Calculated properties

Compound & Symmetry & System & Functional & Defect formation energy without geometry optimisation [eV] & net moment change [Bohr magnetons] \\
\hline
MAB phase Mn$_{2}$AlB$_{2}$ & Cmmm & neutral vacancy on the B sublattice, B-rich limit & DFT-r2SCAN & 1.92 & 0.0 \\